Computed values

DFT (r2SCAN) gives one Cl atom captured by the Ti monovacancy in TiC (space group #225) (Cl adjacent to 5 Ti and 6 C, with off-site displacement of host C) a vibrational energy ħω of Cl in the fixed host (lowest of three modes) of 43 meV, a vibrational energy ħω of Cl in the fixed host (middle of three modes) of 48 meV and a vibrational energy ħω of Cl in the fixed host (highest of three modes) of 48 meV. DFT (r2SCAN) gives an interstitial Cl atom in TiSi2 (space group #63) (preferred site, Cl with 4 Si and 3 Ti as neighbors, host Si displaced from regular lattice positions) a vibrational energy ħω of Cl in the fixed host (lowest of three modes) of 42 meV, a vibrational energy ħω of Cl in the fixed host (middle of three modes) of 50 meV and a vibrational energy ħω of Cl in the fixed host (highest of three modes) of 51 meV.